CuNbO3 in C2/m, (11-1) surface by DFT (r2SCAN) -> surface energy 0.72 J/m²